First-principles data

formula; symmetry; case; functional; remark; result
TiCl₂; Fmm2; freestanding sheet, 3 layers; HSE06+D3; -; calculated energy gap 1.4 eV
CoZrSi; P2₁/m; -; HSE06 hybrid DFT; -; density of states N(E) averaged over approximately EF ± 0.4 eV 0.467 states/eV per atom
Sr3CaRh8; Cm; neutral Sr vacancy (next to 12 Rh and 4 Sr), 36-atom cell, from the pure elements; HSE06 hybrid DFT; doubtful: it includes the strain energy of another functional's geometry; formation enthalpy 2.7 eV
Al₂BP₃; Cm; neutral B monovacancy (site 2 of 2), 72-atom cell; DFT-LDA; -; maximum atom-resolved spin moment 0.161 Bohr magnetons
Au₂NiSb₆; P3̄1m; (112̄0) surface, 6.8 Å film; HSE06 hybrid DFT; doubtful: the gap is so narrow that the bands may be crossed or inverted; calculated minimum direct band gap 0.104 eV
BiLa₃Se₂; P3̄m1; Se-site I, 1 in 8; rVV10; -; density of states N(E) averaged over approximately EF ± 0.4 eV 0.569 states/eV per atom
CdZn3SeTe3; R3m; In substituting for Cd, 1 in 4; HSE06 hybrid DFT; -; "calculated widest gap in the density of states around EF 1.100 eV; calculated energy of the lowest unoccupied state relative to the highest occupied state 0.000 eV"
AlMnB; C2/m; (010) surface, 8.7 Å film; PET-OMat-S (machine-learned potential); -; surface energy σ 2.1 J m⁻²
FeCo; P4mm; neutral Co monovacancy (site 3 of 4), 32-atom cell, Co-rich; DFT (PBEsol); -; formation enthalpy 1.7 eV
ZnSc₃Mg; Cmcm; -; PET-OMat-S (machine-learned potential); -; incompressibility 55 GPa
Al₃InAs₃Sb; Cm; (010) surface, 10.4 Å film; mBEEF; doubtful: it includes the strain energy of another functional's geometry; surface energy σ 0.7 J m⁻²
PdCaF₅; C2/c; -; DFT (PBEsol); -; formation energy from the elements -2.4 eV atom⁻¹
Co4Cu5AgAl4; P-1; -; DFT (PBEsol); -; density of states N(E) averaged over approximately EF ± 0.4 eV 0.712 states/eV per atom
Au₂MnMg; P4/mmm; (110) surface, 6.8 Å film; HSE06 hybrid DFT; doubtful; spin polarization near the Fermi level -31.86 %
MoTi₄; P2₁/m; (001) surface, 8.0 Å film; r2SCAN+SOC; doubtful: it includes the strain energy of another functional's geometry; surface energy σ 1.7 J m⁻²
GaAg₂Ba₄; R3̄m; -; DFT-LDA; -; density of states N(E) averaged over approximately EF ± 0.4 eV 0.778 states/eV per atom
Cr6FeCoB4; Amm2; -; MACE-MPA-0 (machine-learned potential); -; "arithmetic mean of the Voigt and Reuss shear moduli 151.6 GPa; polycrystalline Young's modulus (Hill) 370.8 GPa; maximum phonon frequency at Γ (simulation cell) 515.1 cm-1; ΔE_mix vs. Fmm2 Cr₃FeB₂ and Fmm2 Cr₃CoB₂ 0.543 meV per atom; isotropic Poisson ratio (VRH) 0.223; isotropic aggregate VP 7.731 km/s"
Ag₅Pd₃; Cmmm; Ag-site In (site 2 of 3), 1 in 20; HSE06 hybrid DFT; -; density of states N(E) averaged over approximately EF ± 0.4 eV 0.234 states/eV per atom
Sr3InO; Pm-3m; neutral Sr vacancy, 40-atom cell, from the pure elements; r2SCAN+D4; doubtful; formation enthalpy 1.9 eV
Nb₃Ca₂SrO₉; P3̄m1; -; DFT (PBEsol); -; volume 13 Å³/atom
Ga₃AgCa₂Ge₄; C222; Ga-site Li (4-fold site), 1 in 9; DFT (PBEsol); -; "mean dopant-site bond length (CN = 4) 2.618 Å; ΔV/V (per-atom volumes) -1.143 %"
ZrRhCuIn; -; (110) film, about 9 Å thick, with Ag for the outermost Cu; DFT (PBEsol); -; density of states N(E) averaged over approximately EF ± 0.2 eV 0.750 states/eV per atom
Zn₂Cu₇Y₃; C2/m; -; DFT (PBEsol); -; density of states N(E) averaged over approximately EF ± 0.4 eV 0.569 states/eV per atom
AlIrBaO₆; P312; (112̄0) surface, 5.1 Å film; HSE06 hybrid DFT; -; calculated energy gap 2.2 eV
Ga₆NbTi; P4/mmm; neutral Nb monovacancy, 32-atom cell, from the pure elements; PET-OMat-S (machine-learned potential); -; formation enthalpy 1.6 eV
Ta₄Hf₂C₅; C2/m; C-site B (next to 6 Hf), 1 in 15; PET-OMAD-S (machine-learned potential); -; energy of substitution 0.7 eV
HgTl2SnI4; C2/m; (010) surface, 11.6 Å film; DFT (PBEsol); -; surface energy σ 0.2 J m⁻²
Pt₃Te₈; R3̄; (0001) surface, 3.6 Å film; HISS; doubtful; calculated minimum direct band gap 0.387 eV
AuScBaTe₃; P2₁/m; (001) surface, 9.6 Å film; HSEsol; -; calculated minimum direct band gap 1.378 eV
UCs₂O₄; I4/mmm; -; HSE06 hybrid DFT; -; volume 21 Å³/atom
ZrHf₃C₂N₂; C2/m; (010) surface, 4.9 Å film; r2SCAN meta-GGA; -; density of states N(E) averaged over approximately EF ± 0.2 eV 0.338 states/eV per atom
Ni₃Co₃ZrSi₆; Cmm2; -; MACE-MPA-0 (machine-learned potential); -; "maximum phonon frequency at Γ (simulation cell) 430.0 cm-1; ΔE_mix vs. P6/mmm ZrCo₆Si₆ and P6/mmm ZrNi₆Si₆ -6.033 meV per atom"